Calculated properties

[DFT (r2SCAN)] Ta4CN (P-3m1, No. 164): formation energy per atom = -0.81 eV/atom